In3Se2S (space group Cm, monoclinic), 2D sheet, number of layers: 1 by PET-OMat-S+D3(BJ) (machine-learned potential) → cleavage energy E_cl 0.31 J m-2